Calculated properties

According to r2SCAN, MoZn3 (Pm-3m, no. 221) has an average Bader volume per Mo atom of 16.3 Å³ and an average Bader volume per Zn atom of 13.2 Å³.
According to r2SCAN, MgHfCoRh (P4mm, no. 99) has an average Bader volume per Mg atom of 5.5 Å³, an average Bader volume per Hf atom of 13.2 Å³, an average Bader volume per Co atom of 19.8 Å³ and an average Bader volume per Rh atom of 23.4 Å³.
According to r2SCAN, V2CP MAX phase (P63/mmc) has an average Bader volume per V atom of 8.2 Å³, an average Bader volume per C atom of 10.9 Å³ and an average Bader volume per P atom of 16.6 Å³.
At the r2SCAN+U level, Mg3FeO4 (P-1, no. 2) shows an average Bader volume per Mg atom of 4.5 Å³, an average Bader volume per Fe atom of 9.0 Å³ and an average Bader volume per O atom of 13.5 Å³.
At the r2SCAN level, Ca2MgPt2Ge3 (Cm, no. 8) shows an average Bader volume per Ca atom of 13.5 Å³, an average Bader volume per Mg atom of 7.1 Å³, an average Bader volume per Pt atom of 28.0 Å³ and an average Bader volume per Ge atom of 21.8 Å³.
At the r2SCAN level, ScRh2Ge2 (I4/mmm) shows an average Bader volume per Sc atom of 12.2 Å³, an average Bader volume per Rh atom of 18.6 Å³ and an average Bader volume per Ge atom of 16.8 Å³.
At the r2SCAN level, CaLa3Ge2 (Pmc2_1, no. 26) shows an average Bader volume per Ca atom of 16.6 Å³, an average Bader volume per La atom of 28.5 Å³ and an average Bader volume per Ge atom of 39.0 Å³.
According to r2SCAN, Zr3Ni7P4 (C2/m, no. 12) has an average Bader volume per Zr atom of 12.5 Å³, an average Bader volume per Ni atom of 11.4 Å³ and an average Bader volume per P atom of 15.4 Å³.
According to r2SCAN+rVV10, Gd2MgSe4 spinel has an average Bader volume per Gd atom of 17.3 Å³, an average Bader volume per Mg atom of 7.2 Å³ and an average Bader volume per Se atom of 39.2 Å³.
According to r2SCAN, Zn11In3 (Immm, no. 71) has an average Bader volume per Zn atom of 16.2 Å³ and an average Bader volume per In atom of 21.8 Å³.
According to r2SCAN, Th2Zn17-type Dy2Zn17 has an average Bader volume per Dy atom of 17.5 Å³ and an average Bader volume per Zn atom of 15.1 Å³.
According to r2SCAN, ZrAg3In (Cmcm, no. 63) has an average Bader volume per Zr atom of 15.5 Å³, an average Bader volume per Ag atom of 19.8 Å³ and an average Bader volume per In atom of 20.2 Å³.
According to r2SCAN, Tl2Cu2CrSe4 (C2/m, no. 12) has an average Bader volume per Tl atom of 28.5 Å³, an average Bader volume per Cu atom of 12.8 Å³, an average Bader volume per Cr atom of 11.1 Å³ and an average Bader volume per Se atom of 26.8 Å³.
According to r2SCAN, Y2FeRu5B2 (P4/mbm, no. 127) has an average Bader volume per Y atom of 12.6 Å³, an average Bader volume per Fe atom of 12.1 Å³, an average Bader volume per Ru atom of 17.0 Å³ and an average Bader volume per B atom of 8.2 Å³.
According to r2SCAN, Li4Pt (I4/m) has an average Bader volume per Li atom of 3.8 Å³ and an average Bader volume per Pt atom of 58.0 Å³.
At the r2SCAN+U level, Li2WF6 (P42/mnm) shows an average Bader volume per Li atom of 3.0 Å³, an average Bader volume per W atom of 11.3 Å³ and an average Bader volume per F atom of 13.8 Å³.